Computed values

crystal, symmetry, case, method, "near-Fermi-level density of states (DOS, window half-width ≈ 0.2 eV) [states/eV per atom]", elastic strain energy [meV atom⁻¹], applied uniaxial stress (σ > 0 for tension) [GPa]
NiPtGe2Si2, R-3m, +1.2% [0001] uniaxial strain, r2SCAN, 0.318, 0.690, 0.679